Crystal, System, Method, Remark, Result
the gas-phase reaction ZnH(NMe2) → ZnH2 + MeN=CH2, -, r²SCAN-D4//PBE0-D3(BJ), not checked against measurements, Δ‡H at 298 K (one step) 157.5 kJ mol⁻¹
gas-phase reaction HfCl3(OEt) → HfCl3(OH) + C2H4, -, PBE0-D3(BJ), not checked against measurements, "Δ‡H at 298 K (one step) 256.6 kJ mol⁻¹; Δ‡S (one step, 298 K, 1 bar) 5 J/(mol K)"
gas-phase reaction CoCp2 + Si(OH)4 → Co(OSi(OH)3)Cp + CpH, "second reactant: a molecular model of a silanol, in a model with no Si-H; surface modeled: silica", ωB97M-V//ωB97X-D3(BJ), "not checked against measurements; part of the path wasn't followed, so the barrier may be higher", "ΔH‡ (298 K, doublet path, vs. separated reactants) 83.5 kJ mol⁻¹"
gas-phase reaction AlH2(dmap) → AlH(CH3N(CH2)CH2CH(CH3)O) + H2, dmap: 1-dimethylamino-2-propoxide, optB88-vdW//PBE0-D3(BJ), the same calculation in ωB97M-V missed its lab check on main-group barriers, "one-step enthalpy of activation, 298 K 205.9 kJ mol⁻¹"
homogeneous gas-phase silylation step ZrF₄ + Si₂H₆ → Zr(SiH₃)F₃ + SiH₃F, -, PBE0-D3(BJ)//ωB97X-D3(BJ), not checked against measurements, "ΔH‡ (298 K, singlet path, vs. separated reactants) 133.1 kJ mol⁻¹"
gas-phase reaction ZrCl3(NHtBu) → ZrCl3(NH2) + Me2C=CH2, -, ωB97M-V//PBE0-D3(BJ), not checked against measurements, Δ‡H at 298 K (one step) 256.3 kJ mol⁻¹; single-step Gibbs free energy barrier at 298 K and 1 bar 250 kJ mol⁻¹; single-step Gibbs free energy barrier at 500 K and 1 bar 246 kJ mol⁻¹; single-step Gibbs free energy barrier at 700 K and 1 bar 242 kJ mol⁻¹
the gas-phase addition Nb((CH3)3CN)(N(CH3)2)3 + HCl → Nb((CH3)3CNH)(N(CH3)2)3Cl, -, ωB97M-V//ωB97X-D3(BJ), not checked against measurements, "ΔH‡ (298 K, singlet path, vs. separated reactants) -35.0 kJ mol⁻¹"
addition channel of the gas-phase MoOCl₃ + SiH₄ reaction leading to MoH(SiH₃O)Cl₃, -, ωB97M-V//ωB97X-D3(BJ), not checked against measurements, "ΔH‡ (298 K, doublet path, vs. separated reactants) 69.9 kJ mol⁻¹"
gas-phase reaction ZrBr4 + HF → ZrFBr3 + HBr, -, ωB97M-V//PBE0-D3(BJ), not checked against measurements; the barrier from the reactants' complex may be much higher, "one-step enthalpic barrier at 298 K, measured from the isolated reactants 2.1 kJ mol⁻¹; G_TS − ΣG(separated reactants) at 298 K and 1 bar, one step 40 kJ mol⁻¹; G_TS − ΣG(separated reactants) at 500 K and 1 bar, one step 66 kJ mol⁻¹; G_TS − ΣG(separated reactants) at 700 K and 1 bar, one step 92 kJ mol⁻¹"
gas-phase reaction SiI3N(C(CH3)(NCH3))(CH3) → CH3NC(CH3)NCH2 + SiHI3, -, r²SCAN-D4//PBE0-D3(BJ), the same calculation in ωB97M-V missed its lab check on main-group barriers, "one-step enthalpy of activation, 298 K 217.0 kJ mol⁻¹"
gas-phase reaction RuHF4 → RuF3 + HF, -, ωB97M-V//PBE0-D3(BJ), not checked against measurements; a lower saddle may have been missed, Δ‡H at 298 K (one step) 59.8 kJ mol⁻¹; single-step Gibbs free energy barrier at 298 K and 1 bar 56 kJ mol⁻¹; single-step Gibbs free energy barrier at 500 K and 1 bar 54 kJ mol⁻¹; single-step Gibbs free energy barrier at 700 K and 1 bar 52 kJ mol⁻¹
gas-phase reaction Hf(CH3)2Cp2 + cyclo[NHSiH2NHSiH2] → Hf(NHSiH2NHSiH2(cyclo[CHCHCHCHCH]))(CH3)2Cp, second reactant: a molecular model of a silazane ring of two Si; surface modeled: silicon nitride, PBE0-D3(BJ)//ωB97X-D3(BJ), "not checked against measurements; another of the model's groups binds in the highest saddle, which may lie too low; a structure keeps a stray imaginary mode; part of the path wasn't followed, so the barrier may be higher", "ΔH‡ (298 K, singlet path, vs. separated reactants) 73.2 kJ mol⁻¹"